Ru (ruthenium) (P6_3/mmc), in uniaxial strain normal to (0001), lateral lattice held | PBEsol | true stress at 1.2% tensile strain 8.04 GPa | true stress at 3% tensile strain 18.7 GPa | true stress at 6% tensile strain 33.3 GPa
SrTiO3 (Pm-3m), cubic perovskite structure, in tension along [111], other stresses relaxed | RPBE (remark: in r2SCAN the structure is unstable, or nearly so, even before it's strained) | true stress at 30% tensile strain 45.9 GPa | true stress at 32.5% tensile strain 47.4 GPa | true stress at 35% tensile strain 48.6 GPa | true stress at 37.5% tensile strain 49.5 GPa | true stress at 40% tensile strain 50.2 GPa | true stress at 42.5% tensile strain 50.5 GPa
RuAl (ruthenium aluminide) (Pm-3m), under a constant hydrostatic pressure of 4 GPa, in tension along [111], other stresses relaxed, stress and strain counted from the hydrostatic state | PBEsol (remark: past the first instability in r2SCAN) | true stress at 30% tensile strain 25.6 GPa
InP (indium phosphide) (F-43m), ordered Ga-for-In substitution (1 per 4 In sites), neutral In3GaP4 cell of symmetry P-43m, in tension along [111], other stresses relaxed | RPBE | true stress at 1% tensile strain 1.04 GPa | true stress at 2.5% tensile strain 2.56 GPa | true stress at 5% tensile strain 4.90 GPa | true stress at 7.5% tensile strain 6.92 GPa | true stress at 10% tensile strain 8.48 GPa | true stress at 12.5% tensile strain 9.18 GPa
AlN (aluminum nitride) (P6_3mc), ordered S-for-N substitution (1 per 8 N sites), wurtzite structure, neutral Al8N7S cell of symmetry P3m1, in tension along [0001], other stresses relaxed | r2SCAN (remark: run without spin, though a magnetic state lies lower at the highest stress) | true stress at 1% tensile strain 3.14 GPa | true stress at 2.5% tensile strain 7.88 GPa | true stress at 5% tensile strain 15.6 GPa | true stress at 7.5% tensile strain 22.6 GPa | true stress at 10% tensile strain 28.1 GPa | true stress at 11.8% tensile strain 30.4 GPa
Si (silicon) (Fd-3m), under a constant hydrostatic pressure of 8 GPa, in tension along [100], other stresses relaxed, stress and strain counted from the hydrostatic state | PBEsol (remark: past the first instability in r2SCAN) | true stress at 21% tensile strain 27.0 GPa | true stress at 22.5% tensile strain 26.7 GPa | true stress at 25% tensile strain 24.4 GPa
GaAs (gallium arsenide) (F-43m), ordered C-for-Ga substitution (1 per 8 Ga sites), neutral Ga7CAs8 cell of symmetry F-43m, in tension along [111], other stresses relaxed | RPBE | true stress at 1% tensile strain 1.00 GPa | true stress at 2.5% tensile strain 2.35 GPa | true stress at 5% tensile strain 3.93 GPa | true stress at 6.2% tensile strain 4.24 GPa | true stress at 7.5% tensile strain 4.49 GPa | true stress at 8.1% tensile strain 4.63 GPa
Al (aluminum) (Fm-3m), under a constant hydrostatic tension of 2 GPa, in tension along [100], other stresses relaxed, stress and strain counted from the hydrostatic state | RPBE (remark: past the first instability in r2SCAN) | true stress at 20% tensile strain 8.18 GPa | true stress at 22.5% tensile strain 8.81 GPa | true stress at 25% tensile strain 9.31 GPa | true stress at 27.5% tensile strain 9.64 GPa | true stress at 30% tensile strain 9.82 GPa | true stress at 32.5% tensile strain 9.90 GPa
C (carbon) (Fd-3m), under a constant hydrostatic tension of 2 GPa, in tension along [111], other stresses relaxed, stress and strain counted from the hydrostatic state | r2SCAN | true stress at 1% tensile strain 11.8 GPa | true stress at 2.5% tensile strain 27.9 GPa | true stress at 5% tensile strain 50.8 GPa | true stress at 7.5% tensile strain 68.2 GPa | true stress at 10% tensile strain 80.0 GPa | true stress at 12.5% tensile strain 84.5 GPa
Ga2O3 (gallium oxide) (C2/m), β-gallia-type structure, axes b < c < a, β = 104°, in tension along [010], other stresses relaxed | PBEsol | true stress at 1% tensile strain 2.57 GPa | true stress at 2.5% tensile strain 6.12 GPa | true stress at 5% tensile strain 11.3 GPa | true stress at 7.5% tensile strain 15.6 GPa
AlAs (F-43m), in tension along [111], other stresses relaxed | PBEsol | true stress at 1% tensile strain 1.25 GPa | true stress at 2.5% tensile strain 3.10 GPa | true stress at 5% tensile strain 6.03 GPa | true stress at 7.5% tensile strain 8.73 GPa | true stress at 10% tensile strain 11.0 GPa | true stress at 12.5% tensile strain 12.9 GPa
HfO2 (P21/c), baddeleyite structure, axes a < b < c, β = 100°, in uniaxial strain normal to (100), lateral lattice held | r2SCAN (remark: past the first instability in r2SCAN) | true stress at 12% tensile strain 34.9 GPa | true stress at 12.4% tensile strain 35.1 GPa
Ge (germanium) (Fd-3m), in tension along [111], other stresses relaxed | r2SCAN | true stress at 15% tensile strain 14.2 GPa | true stress at 17.5% tensile strain 14.5 GPa | true stress at 20% tensile strain 14.2 GPa | true stress at 22.5% tensile strain 12.9 GPa
MgO (magnesium oxide) (Fm-3m), in tension along [100], other stresses relaxed | RPBE (remark: past the first instability in r2SCAN) | true stress at 12.5% tensile strain 11.8 GPa | true stress at 15% tensile strain 12.2 GPa | true stress at 17.5% tensile strain 12.3 GPa | true stress at 20% tensile strain 12.1 GPa | true stress at 22.5% tensile strain 11.8 GPa
Cu (copper) (Fm-3m), under a constant hydrostatic tension of 2 GPa, in tension along [111], other stresses relaxed, stress and strain counted from the hydrostatic state | r2SCAN | true stress at 1% tensile strain 2.11 GPa | true stress at 2.5% tensile strain 5.13 GPa | true stress at 5% tensile strain 9.70 GPa | true stress at 7.5% tensile strain 13.5 GPa | true stress at 10% tensile strain 16.5 GPa
WC (tungsten carbide) (P-6m2), WC-type structure, in tension along [10-10], other stresses relaxed | RPBE | true stress at 1% tensile strain 5.83 GPa | true stress at 2.5% tensile strain 14.3 GPa | true stress at 5% tensile strain 27.0 GPa | true stress at 7.5% tensile strain 38.3 GPa | true stress at 10% tensile strain 48.1 GPa | true stress at 12.5% tensile strain 56.1 GPa
Nb (niobium) (Im-3m), in tension along [110], other stresses relaxed | RPBE (remark: past the first instability in r2SCAN) | true stress at 30% tensile strain 25.5 GPa | true stress at 32.5% tensile strain 25.9 GPa | true stress at 35% tensile strain 26.1 GPa | true stress at 37.5% tensile strain 26.2 GPa | true stress at 40% tensile strain 26.1 GPa | true stress at 42.5% tensile strain 25.9 GPa
CoSi2 (cobalt disilicide) (Fm-3m), fluorite-type structure, under a constant hydrostatic tension of 2 GPa, in tension along [100], other stresses relaxed, stress and strain counted from the hydrostatic state | r2SCAN (remark: run without spin, though a magnetic state lies lower at the highest stress; past the first instability in r2SCAN) | true stress at 30% tensile strain 29.4 GPa | true stress at 32.5% tensile strain 31.6 GPa | true stress at 35% tensile strain 33.5 GPa | true stress at 37.5% tensile strain 35.1 GPa | true stress at 40% tensile strain 36.6 GPa | true stress at 42.5% tensile strain 37.7 GPa
Ta (tantalum) (Im-3m), in tension along [100], other stresses relaxed | r2SCAN | true stress at 1% tensile strain 1.37 GPa | true stress at 2.5% tensile strain 3.46 GPa | true stress at 5% tensile strain 6.77 GPa | true stress at 7.5% tensile strain 9.11 GPa | true stress at 10% tensile strain 11.1 GPa | true stress at 12.5% tensile strain 12.6 GPa
SiO2 (silica) (P3_121), α-quartz structure, in tension along [10-10], other stresses relaxed | r2SCAN (remark: past the peak, where the crystal may have given way) | true stress at 45% tensile strain 61.7 GPa
W (tungsten) (Im-3m), under a constant hydrostatic tension of 2 GPa, in tension along [100], other stresses relaxed, stress and strain counted from the hydrostatic state | RPBE | true stress at 15% tensile strain 27.1 GPa | true stress at 17.5% tensile strain 26.1 GPa
BN (boron nitride) (F-43m), in tension along [100], other stresses relaxed | r2SCAN | true stress at 1% tensile strain 7.64 GPa | true stress at 2.5% tensile strain 19.1 GPa | true stress at 5% tensile strain 37.9 GPa | true stress at 7.5% tensile strain 56.1 GPa | true stress at 10% tensile strain 73.7 GPa | true stress at 12.5% tensile strain 90.3 GPa
Si3N4 (silicon nitride) (P6_3/m), β-Si3N4-type structure, in tension along [10-10], other stresses relaxed | RPBE | true stress at 15% tensile strain 45.3 GPa | true stress at 17.5% tensile strain 50.5 GPa | true stress at 20% tensile strain 53.5 GPa | true stress at 21.2% tensile strain 53.7 GPa
Mo (molybdenum) (Im-3m), in tension along [110], other stresses relaxed | RPBE | true stress at 15% tensile strain 29.8 GPa | true stress at 17.5% tensile strain 33.0 GPa | true stress at 20% tensile strain 35.3 GPa